## chalcopyrite CdGeAs2, [001]–[110] shear strain: +3.6%
SOGGA results
lowest optical phonon at the zone centre (negative if imaginary): 38.17 cm⁻¹

## CuGa2AsS2 (I-4m2), +1% uniaxial strain along [100]
r2SCAN results
lowest optical phonon at the zone centre (negative if imaginary): 72.65 cm⁻¹

## CdPb2S3 (#71)
r2SCAN results
lowest optical phonon at the zone centre (negative if imaginary): -39.22 cm⁻¹

## MgCuPdZn (F-43m)
MACE-MPA-0 (machine-learned potential) results
lowest optical phonon at the zone centre (negative if imaginary): 105.2 cm⁻¹

## Pb3SnO6 (#148)
PET-OMat-S (machine-learned potential) results
lowest optical phonon at the zone centre (negative if imaginary): 59.62 cm⁻¹

## Fe3Al2Si (P-3m1)
PBEsol results
lowest optical phonon at the zone centre (negative if imaginary): 214.8 cm⁻¹

## Sr2SnO4 (#64)
rigid-ion Morse (force field) results
remark: doubtful
lowest optical phonon at the zone centre (negative if imaginary): -71.97 cm⁻¹

## Sr3N2 (#12)
r2SCAN results
lowest optical phonon at the zone centre (negative if imaginary): 40.23 cm⁻¹

## CrReNi8 (#83)
r2SCAN results
lowest optical phonon at the zone centre (negative if imaginary): 153.4 cm⁻¹

## Y2CuIn (#225)
LDA results
lowest optical phonon at the zone centre (negative if imaginary): 46.12 cm⁻¹

## Al2B2AsBi3 (#5)
PBEsol results
lowest optical phonon at the zone centre (negative if imaginary): 54.84 cm⁻¹

## CsYBiH (#156)
PET-MAD-S 1.6 (machine-learned potential) results
lowest optical phonon at the zone centre (negative if imaginary): 43.93 cm⁻¹

## Mg2AgGaTe4 (I-42m), +3% uniaxial strain along [001]
HISS results
lowest optical phonon at the zone centre (negative if imaginary): 44.77 cm⁻¹

## WNi3Ga2 (#123)
PBEsol results
lowest optical phonon at the zone centre (negative if imaginary): 93.90 cm⁻¹
resistivity from phonons at 300 K (in the basal plane): 13.11 μΩ cm
resistivity from phonons at 300 K (along c): 18.43 μΩ cm
electron-phonon coupling constant λ: 0.407
electrons' mean free path at 300 K: 7.221 nm

## Y2S2Se (#71), [010]–[100] shear strain: +2.25%
PET-OMAD-S (machine-learned potential) results
lowest optical phonon at the zone centre (negative if imaginary): 56.24 cm⁻¹

## Ba4PbO5 (#79), (001)-plane biaxial strain: +3%, cell clamped out of plane
r2SCAN results
lowest optical phonon at the zone centre (negative if imaginary): -95.47 cm⁻¹
mean electronic relative permittivity: 4.433
long-wavelength refractive index (mean over directions): 2.106
birefringence (extraordinary less ordinary index): -0.055

## ordered Ir2Ge0.5Si0.5 (#99)
PET-OMat-S (machine-learned potential) results
lowest optical phonon at the zone centre (negative if imaginary): -29.62 cm⁻¹

## Zr3BN (#148)
SevenNet-l3i5 (machine-learned potential) results
lowest optical phonon at the zone centre (negative if imaginary): 114.7 cm⁻¹

## Pd3Nb2O8 (#2), same cell size and shape as Cu3Nb2O8
PBEsol results
lowest optical phonon at the zone centre (negative if imaginary): 97.99 cm⁻¹

## Hf2ZnN (R-3m)
PBEsol results
lowest optical phonon at the zone centre (negative if imaginary): 115.8 cm⁻¹

## La2Te2S (#166)
vdW-DF-C09 results
lowest optical phonon at the zone centre (negative if imaginary): 49.89 cm⁻¹

## AlN, [0001]–[1-100] shear strain: +1.5%
PBEsol results
lowest optical phonon at the zone centre (negative if imaginary): 235.3 cm⁻¹
mean lattice thermal conductivity at 300 K: 307.1 W/(m K)
lattice thermal conductivity across the c axis at 300 K: 319.1 W/(m K)
lattice thermal conductivity along the c axis at 300 K: 282.9 W/(m K)
mean lattice thermal conductivity at 300 K with a single isotope of each element: 307.4 W/(m K)
expt.: unstrained AlN (2H, P63mc): thermal conductivity = 2.85 W/(cm K); unstrained AlN (P63mc): thermal conductivity = 260 W/(m K) (substrate ceramic), thermal conductivity = 285 W/(m K) (300 K)

## SrTa2Si2C (#123)
MACE-MPA-0 (machine-learned potential) results
lowest optical phonon at the zone centre (negative if imaginary): 84.71 cm⁻¹

## AgTaSe3 (#63)
r2SCAN results
lowest optical phonon at the zone centre (negative if imaginary): 27.08 cm⁻¹